Pt2 Sr1 Ta2 (I4/mmm, tetragonal) | r2SCAN meta-GGA | formation energy -0.4 eV atom⁻¹
Cs1 K1 Li4 Rb2 Te4 (I4mm, tetragonal) | AM05 (remark: doubtful: it includes the strain energy of another functional's geometry) | formation energy -1.0 eV atom⁻¹
Sc4InGaN6 (C2/m) | r2SCAN meta-GGA | formation energy -1.4 eV atom⁻¹
Cd1 Hg3 Se2 Te2 (R3m, rhombohedral) | r2SCAN+D4 | formation energy -0.3 eV atom⁻¹
ScZrTi2P2 (I4mm) | optB88-vdW | formation energy -1.2 eV atom⁻¹
Ag1 Ga1 Sn2 (P4/mmm, tetragonal) | DFT (PBEsol) | formation energy 0.0 eV atom⁻¹
Cs1 Mg1 Sb1 (P4/nmm, tetragonal) | DFT (PBEsol) | formation energy -0.6 eV atom⁻¹
Bi1 O6 Sb1 Sr2 (R3̄, rhombohedral) | SevenNet-0 (machine-learned potential) | formation energy -2.1 eV atom⁻¹
N2 Si1 Sr1 (I4̄2d, tetragonal) | RPA@r2SCAN | formation energy -1.3 eV atom⁻¹
Ag1 Ir1 Sn4 (P4/mmm, tetragonal) | PET-OMat-S (machine-learned potential) | formation energy -0.1 eV atom⁻¹
In3Al3GaSbAs6 (Cm) | DFT (PBEsol) | formation energy -0.3 eV atom⁻¹
Ag2 Se2 Si1 Te1 (Cmc2₁, orthorhombic) | r2SCAN meta-GGA | formation energy -0.2 eV atom⁻¹
ZnCuTeF (P4/nmm) | DFT-LDA | formation energy -0.8 eV atom⁻¹
Al1 B2 Ga1 N4 (R3m, rhombohedral) | r2SCAN meta-GGA | formation energy -0.9 eV atom⁻¹
Be2 Cd2 S1 Te3 (Pmm2, orthorhombic) | AM05 (remark: doubtful: it includes the strain energy of another functional's geometry) | formation energy -0.4 eV atom⁻¹
C2 Ta1 V2 (R3̄m, rhombohedral) | AM05 | formation energy -0.5 eV atom⁻¹
Y3Hf2ZrP6 (C2/m) | DFT (PBEsol) | formation energy -1.5 eV atom⁻¹
NiRh2Zn3 (P4/mmm) | DFT (PBEsol) | formation energy -0.3 eV atom⁻¹
VMo2AlN4 (P3m1) | r2SCAN meta-GGA | formation energy -0.8 eV atom⁻¹
Sn1 Zr3 (P6₃/mmc, hexagonal) | DFT (PBEsol) | formation energy -0.4 eV atom⁻¹
C4 Hf1 Si1 Ti2 (P3m1, trigonal) | DFT (PBEsol) | formation energy -0.2 eV atom⁻¹
Nb1 W3 (Pmm2, orthorhombic) | DFT (PBEsol) | formation energy 0.1 eV atom⁻¹
Ag1 Au1 Ge2 La1 (I4̄m2, tetragonal) | DFT (PBEsol) | formation energy -0.6 eV atom⁻¹
Ba1 O8 Sr3 (Imm2, orthorhombic) | DFT (PBEsol) | formation energy -1.9 eV atom⁻¹
Mg4NbS4O (Cm) | r2SCAN meta-GGA | formation energy -1.5 eV atom⁻¹
C2 V2 W1 (R3m, rhombohedral) | DFT (PBEsol) | formation energy -0.4 eV atom⁻¹
Ag2 K2 S4 Zr1 (C222, orthorhombic) | DFT-LDA (remark: doubtful: it includes the strain energy of another functional's geometry) | formation energy -1.1 eV atom⁻¹
Au1 Hf1 Zn1 Zr1 (P4mm, tetragonal) | PET-OMat-S (machine-learned potential) | formation energy -0.4 eV atom⁻¹
Sc2AsN (P4/mmm) | HSE06 hybrid DFT | formation energy -1.3 eV atom⁻¹
Bi1 Cd1 Cl1 O2 (P2₁/m, monoclinic) | SevenNet-0+D3(BJ) (machine-learned potential) | formation energy -1.3 eV atom⁻¹
C1 Cd1 Zr2 (P6₃/mmc, hexagonal) | DFT (PBEsol) | formation energy -0.6 eV atom⁻¹
Ir3 Pt1 (P4/mmm, tetragonal) | SevenNet-0 (machine-learned potential) | formation energy 0.0 eV atom⁻¹